{"formula": "PbSi3C4", "sg": "P3m1, no. 156", "xc": "GFN1-xTB (tight binding)", "computed min. direct gap [eV]": 2.650}
{"formula": "GeSiO4", "sg": "C2", "case": "+2.4% biaxial strain in the (001) plane", "xc": "GLLB-SC", "computed band gap E_g [eV]": 7.63}
{"formula": "TiSiC2", "sg": "R3m, no. 160", "case": "+1.6% uniaxial strain along [0001]", "xc": "GGA-PBE", "average electron effective mass [m₀]": 0.81}
{"formula": "MoMn", "sg": "R-3m, no. 166", "xc": "GGA-PBE", "remark": "not the ground state; doubtful", "ΔE_f [eV atom⁻¹]": 0.34}
{"formula": "In2SeS", "sg": "Pm, no. 6", "case": "-1.2% biaxial strain in the (001) plane", "xc": "DFT-LDA", "direction-averaged hole mass m_h (harmonic mean) [m₀]": 0.159}
{"formula": "Fe6CoPt", "sg": "P4/mmm, no. 123", "case": "-3.6% uniaxial strain along [110], other dimensions held", "xc": "GGA-PBE", "magnetization M [μB per atom]": 2.26}
{"formula": "Hf3SiGe2O12", "sg": "P2, no. 3", "xc": "r2SCAN meta-GGA", "computed band gap E_g [eV]": 4.84}
{"formula": "HfTi2Nb3N6", "sg": "C2/m, no. 12", "case": "-2% uniaxial strain along [001]", "xc": "GGA-PBEsol", "cell volume per atom [Å³/atom]": 10.2}
{"formula": "AuFeTe2", "sg": "Cm, no. 8", "xc": "GGA-PBEsol", "magnetization M [μB per atom]": 0.00}
{"formula": "MnCoPt3Pd3", "sg": "P-4m2, no. 115", "case": "-3.6% uniaxial strain along [001], other dimensions held", "xc": "GGA-PBEsol", "magnetization M [μB per atom]": 0.92}
{"formula": "ZrSeTe", "sg": "P6_3mc, no. 186", "xc": "rev-vdW-DF2", "remark": "doubtful", "mean density of states in a window of roughly ±0.2 eV centred on E_F [states/eV per atom]": 0.189}
{"formula": "rutile GeO2", "sg": "P4_2/mnm, no. 136", "case": "-0.75% uniaxial strain along [001]", "xc": "PET-OMAD-S (machine-learned potential)", "strain energy E_s [meV per atom]": 0.694, "tension-positive uniaxial stress [GPa]": -3.156}